First-principles data

According to HSE06 with spin–orbit coupling, the InAs/In0.5Al0.5As0.75Sb0.25 heterojunction, coherently strained to (001)-oriented AlSb has a conduction band lineup (In0.5Al0.5As0.75Sb0.25 measured from InAs) of 0.657 eV, a valence band lineup (InAs measured from In0.5Al0.5As0.75Sb0.25) of -0.0421 eV, a calculated bandgap of InAs of 0.175 eV and a calculated bandgap of In0.5Al0.5As0.75Sb0.25 of 0.791 eV.
At the HSE06 with spin–orbit coupling level, In0.25Ga0.75As0.3125Sb0.6875/In0.25Al0.75As0.25Sb0.75 on InAs(001) shows a conduction band lineup (In0.25Al0.75As0.25Sb0.75 measured from In0.25Ga0.75As0.3125Sb0.6875) of 0.844 eV, a valence band lineup (In0.25Ga0.75As0.3125Sb0.6875 measured from In0.25Al0.75As0.25Sb0.75) of 0.280 eV, a calculated bandgap of In0.25Ga0.75As0.3125Sb0.6875 of 0.336 eV and a calculated bandgap of In0.25Al0.75As0.25Sb0.75 of 1.46 eV.
According to HSE06 with spin–orbit coupling, the GaN/AlN heterojunction, coherently strained to (0001)-oriented GaN has a conduction band lineup (AlN measured from GaN) of 1.36 eV, a calculated bandgap of GaN of 3.22 eV and a calculated bandgap of AlN of 5.08 eV. In the lab, the interface of GaN with AlN shows a conduction band offset of 2.05 eV (in size, (0001) face).
At the HSE06 with spin–orbit coupling level, the ZnSe/ZnxMg1−xSe (x = 0.9375) heterojunction, coherently strained to (001)-oriented GaAs shows a conduction band lineup (Zn0.9375Mg0.0625Se measured from ZnSe) of 0.00320 eV, a valence band lineup (ZnSe measured from Zn0.9375Mg0.0625Se) of 0.0491 eV, a calculated bandgap of ZnSe of 2.32 eV and a calculated bandgap of Zn0.9375Mg0.0625Se of 2.37 eV.
At the HSE06 with spin–orbit coupling level, the Ge/Si heterojunction, coherently strained to (110)-oriented Si0.78125Ge0.21875 shows a conduction band lineup (Si measured from Ge) of -0.323 eV, a valence band lineup (Ge measured from Si) of 0.974 eV, a calculated bandgap of Ge of 0.410 eV and a calculated bandgap of Si of 1.06 eV. As measured, the interface of Si with Ge has a conduction band offset of 0.15 eV (in size, n-N heterojunction, current-voltage) and a valence band offset of 0.21 eV (in size, 298 K, n-Ge on p-Si heterojunction, capacitance-voltage).
According to HSE06 with spin–orbit coupling, the InxGa1−xAs (x = 0.9375)/InxAl1−xSb (x = 0.25) heterojunction, coherently strained to (001)-oriented In0.875Al0.125As has a conduction band lineup (In0.25Al0.75Sb measured from In0.9375Ga0.0625As) of 1.28 eV, a valence band lineup (In0.9375Ga0.0625As measured from In0.25Al0.75Sb) of -0.460 eV, a calculated bandgap of In0.9375Ga0.0625As of 0.322 eV and a calculated bandgap of In0.25Al0.75Sb of 1.14 eV.
According to HSE06 with spin–orbit coupling, In0.6875Ga0.3125As/In0.1875Al0.8125As0.6875Sb0.3125 on InP(001) has a conduction band lineup (In0.1875Al0.8125As0.6875Sb0.3125 measured from In0.6875Ga0.3125As) of 1.06 eV, a valence band lineup (In0.6875Ga0.3125As measured from In0.1875Al0.8125As0.6875Sb0.3125) of 0.0849 eV, a calculated bandgap of In0.6875Ga0.3125As of 0.477 eV and a calculated bandgap of In0.1875Al0.8125As0.6875Sb0.3125 of 1.62 eV.
At the HSE06 with spin–orbit coupling level, the In0.5625Al0.125Ga0.3125As/In0.25Al0.25Ga0.5As0.75Sb0.25 heterojunction, coherently strained to (001)-oriented InP shows a conduction band lineup (In0.25Al0.25Ga0.5As0.75Sb0.25 measured from In0.5625Al0.125Ga0.3125As) of 0.349 eV, a valence band lineup (In0.5625Al0.125Ga0.3125As measured from In0.25Al0.25Ga0.5As0.75Sb0.25) of -0.200 eV, a calculated bandgap of In0.5625Al0.125Ga0.3125As of 0.771 eV and a calculated bandgap of In0.25Al0.25Ga0.5As0.75Sb0.25 of 0.920 eV.